Calculated properties

beta-gallium oxide, Bi_{Ga} defect, oct. Ga site, charge state 0; HSE06; distance between Bi and its 3 nearest O neighbours 2.23 angstrom; force constant k of the Bi–O stretch (3 nearest O atoms) 6.9 eV/Å²; Bi–O distance (4th nearest O atom) 2.31 angstrom; spring constant along the line from bismuth to the 4th closest oxygen atom 3.7 eV/Å²; d(Bi–O) for the 5th–6th nearest O atoms 2.36 angstrom; Bi–O stretching force constant for the 5th to 6th nearest O atoms 3.1 eV/Å²